Simulation summary

Compound; Space group; Case; Theory; Limited electron m*_DOS (HSE06) [m_e]
InCl; Cmcm; -; derived from a calculation of masses (PBEsol's bands fitted to HSE06's, without spin-orbit coupling); 0.47
Sr2BeSb2; Ibam, no. 72; -; derived from a calculation of masses (PBEsol's bands fitted to HSE06's, without spin-orbit coupling); 0.76
LiBeSb; R3m, no. 160; -; derived from a calculation of masses (PBEsol's bands fitted to HSE06's, with spin-orbit coupling); 2.20
Ca2HfS4; Pbam, no. 55; carriers: electrons; derived from a calculation of masses (PBEsol's bands fitted to HSE06's, without spin-orbit coupling); 0.78
LiSi5S; P-3m1, no. 164; -; derived from a calculation of masses (PBEsol's bands fitted to HSE06's, without spin-orbit coupling); 1.67
SiAsH; P3m1, no. 156; -; derived from a calculation of masses (PBEsol's bands fitted to HSE06's, with spin-orbit coupling); 1.05